P21/c monoclinic phase of Hf0.5Zr0.5O2 with Ga dopants on 9.38% of cation sites and P co-dopants on 9.38%, fully relaxed Hf13Zr13Ga3P3O64 supercell, one special quasi-random structure by r²SCAN+rVV10 → mean BEC of Ga 3.47 e, mean BEC of Hf 5.13 e, mean BEC of Zr 5.20 e, mean BEC of P 4.08 e, mean BEC of O -2.45 e